Calculations on LaIrGe (I4₁md) (r²SCAN geometry) with HSE06 hybrid DFT yield a vF (Fermi-surface average) of 4.78 ×10⁵ m/s.